Simulation summary

Ru5Ta4Zr [P4/mmm] by r2SCAN meta-GGA -> magnetisation 0.017 T, spin polarisation at Fermi level 26 %